Computed values

Compound; System; Functional; Remark; Result
amorphous Ga2O3; "Ga atom (with a share of the trapped electrons; neighbours O at 1.91, 1.95 and 1.97 Å; nearest metal Ga at 2.50 Å; 1.67 Å from the defect) at an O vacancy holding one H (charge -1; as H on metal; the missing O was bonded to 3 Ga; nearest metals Ga at 1.7 Å, Ga at 1.9 Å, Ga at 2.1 Å, Ga at 3.1 Å and Ga at 3.3 Å)"; r²SCAN; "a learned potential made the glass; metals trap two of the electrons; includes a lasting rearrangement of the glass"; gain of s electrons in the atom's sphere (relative to the same atom without the defect) 0.14
a-InGaZnO (In:Ga:Zn = 3:2:1); "O atom (bonded to 3 In and 1 Ga; 2.74 Å from the defect) at an O vacancy (charge 0; the missing O was bonded to 2 In and 1 Ga; nearest metals In at 1.7 Å, In at 1.9 Å, Ga at 2.6 Å, Ga at 3.1 Å and Ga at 3.4 Å)"; r²SCAN; "such values missed their lab check; a learned potential made the glass"; "quadrupole coupling C_Q of ¹⁷O -1.36 MHz; field-gradient asymmetry η 0.28"
reaction Ti(N(CH3)2)2Cl2* → Ti(N(CH3)2)2Cl* + Cl* on Si-terminated C54-TiSi2(111) precovered with 5.1 I per nm²; A = 1.36 nm²; harmonic transition-state theory on RPBE//rev-vdW-DF2; "the barrier may be too high, as the path starts above the reactants' lowest state; the layer rearranges into a higher form than its reference, and a lower one may exist; may be too fast, as any rise to the separated fragments isn't counted; the reactant is unbound in this method, so this means little"; "log10 of the forward rate constant in s⁻¹ (200 °C) 4.0; log10 of the forward rate constant in s⁻¹ (300 °C) 5.4; log10 of the forward rate constant in s⁻¹ (400 °C) 6.4"
Si3H8 adsorbed on Si-terminated CoSi2(111) precovered with 5.4 Co per nm²; 1.12 nm² cell; RPBE//rev-vdW-DF2; "the same calculation in rev-vdW-DF2 missed its lab check on clean surfaces; a pose with a barely broken bond is lower; an adsorbed state may be short-lived; it may split as it lands; it binds differently on the clean surface"; change in adsorption energy from the clean surface (positive if weaker) -2.10 eV